Simulation summary

compound	space group	theory	remark	computed band gap [eV]
Cs₂GaNpBr₆ (cesium gallium neptunium bromide)	C2/m, monoclinic	DFT-HSE06	-	3.29
LaCr2CmO6	Pmc21	DFT-HSE06	-	4.35
Ba₂CeTaO₆ (barium cerium tantalum oxide)	C2/m, monoclinic	DFT-HSE06	-	2.53
intermetallic CaSc₄Ga₅	P4/mmm, tetragonal	DFT-r2SCAN	-	0.00
La₇GeN₅	Cmcm, orthorhombic	DFT-r2SCAN	-	0.00
Cs₃HoNb₂O₈ (cesium holmium niobium oxide)	P3̄m1, trigonal	DFT-HSE06	4f levels left out	6.00
MnIn₂GaO₆ (manganese indium gallium oxide)	P1, triclinic	r2SCAN+U	-	1.55
Sr₂Ca₂CoFe₃O₁₂	Pm, monoclinic	DFT-HSE06	-	0.00
selenium disulfide	P1, triclinic	DFT-HSE06	-	2.10
Li₂CrVO₄ (lithium chromium vanadium oxide)	P2/m, monoclinic	DFT-HSE06	-	2.50
Zr2Fe5GaB2	P4/mbm	DFT-r2SCAN	-	0.00
C₁₂H₂₄Ba₂Cl₂N₄NiO₁₈	P1̄, triclinic	r2SCAN+U+rVV10	-	2.62
intermetallic Ba₃GaBi	C2/m, monoclinic	r2SCAN+rVV10	-	0.00
Mg₂ZnN₂ (magnesium zinc nitride)	C2/m, monoclinic	DFT-HSE06	-	1.71
Sc6P2Te3Se	C2/m	DFT-HSE06	-	0.00
NbRu₃Si₂ (niobium ruthenium silicide)	P4/mmm, tetragonal	DFT-r2SCAN	-	0.00
C₂₂H₂₄O₁₆Sm₂	P1̄, triclinic	DFT-HSE06	4f levels left out	4.54
intermetallic Tm₃Ru	Pnma, orthorhombic	DFT-r2SCAN	4f levels left out	0.00
ZnP₂S₆	C2/c, monoclinic	DFT-HSE06	-	3.05
TlBr₅ (thallium bromide)	Cm, monoclinic	DFT-HSE06	-	2.60
CuMnS2	Pmma	DFT-HSE06	-	0.00
Ba₃Pa₂PuN₆ (barium protactinium plutonium nitride)	C2/m, monoclinic	DFT-HSE06	-	0.00
CsBiGeCl₆	P312, trigonal	DFT-HSE06	-	4.02
barium arsenide	P3̄m1, trigonal	DFT-HSE06	-	0.75
Li₂LaAlO₄ (lithium lanthanum aluminum oxide)	I4̄2m, tetragonal	DFT-HSE06	-	6.55
intermetallic CaPtCd₂	Pnma, orthorhombic	DFT-r2SCAN	-	0.00
CsKSb₂O₄	C2, monoclinic	DFT-HSE06	-	3.36
Sr4FeRh2O9	P321	DFT-HSE06	-	1.41
LaRhSbO6	P312	DFT-HSE06	-	1.71
BaRh2Si9	C2/c	DFT-HSE06	-	0.34
AgZnF5	C2/c	DFT-HSE06	-	1.48
Ca₈SbAs₅	I4̄, tetragonal	DFT-HSE06	-	0.00